1. low-temperature 2H-barium manganese trioxide: r2SCAN+U nearest neighbours (Mn–O) 1.90 Å, nearest neighbours (Ba–O) 2.82 Å